Simulation summary

- monoclinic HfO<sub>2</sub> in P2<sub>1</sub>/c, No. 14, (N<sub>O</sub>–H<sub>i</sub>) defect complex, O site type: 4 × Hf at mean 2.20 Å, spin polarization 1 μB at q = -1 and 0 μB at q = -2, metastable minimum used for q = -1: HISS (remark: one charge is never the lowest (negative U); the pair isn't bound at some charges; the host also self-traps holes; such values missed their lab check) vertical optical emission energy, defect to valence band, charge -2 before capture 1.57 eV, E<sub>opt</sub> (vertical), hole photoionization to the valence band from charge -1 5.59 eV
- Si, (Ge<sub>Si</sub>–H<sub>i</sub>) defect complex, net spin moment: 0 μB for charge +1, 1 μB for charge 0: r2SCAN meta-GGA (remark: one charge is never the lowest (negative U); such energies were too low in their lab check) vertical optical emission energy, conduction band to defect, charge +1 before capture 0.11 eV, Franck-Condon photoionization energy for electron release from charge 0 0.17 eV, vertical optical emission energy, defect to valence band, charge 0 before capture 0.61 eV, E<sub>opt</sub> (vertical), hole photoionization to the valence band from charge +1 0.66 eV